DFT results

Calculations on CeCo4B4 [P4_2/nmc, tetragonal] with r2SCAN yield a density of 7.83 g/cm3, a signed distance to the hull of all other phases (positive above) of 5 meV per atom, an E_coh per atom of 5.69 eV/atom and an electronic DOS g(E_F) of 0.26 per eV per atom.